DFT results

Formula & Symmetry & System & Method & DOS within ~0.4 eV of E_F [states/eV per atom] \\
\hline
ordered Ba0.75Sr0.25Au & Im-3m, no. 229 & neutral Ba monovacancy (V(Ba)), periodic cell with 32 atoms & HSE & 0.629 \\